crystal & symmetry & theory & result \\
\hline
Nb8 Ta1 W1 & P$\bar{1}$, no. 2 & GGA-PBEsol & density 10.62 g/cm³; mean distance to the nearest neighbour 2.788 Å; lattice constant a 5.395 Å; lattice constant b 5.410 Å; lattice constant c 7.161 Å; mean distance from W to its 8 nearest neighbours 2.794 Å \\
Au1 Ba2 N1 & R3m, no. 160 & r²SCAN & mean electron mass 0.44 electron masses \\